When the reaction Ru(C2H5)Cp(CO)2* + O* → Ru(CH3CH)Cp(CO)2* + OH* on Ru(10-15) is calculated with optB88-vdW//rev-vdW-DF2 (remark: this method puts whole depositions too far uphill), the reaction energy E_rxn, non-interacting separate adsorbates is -0.09 eV.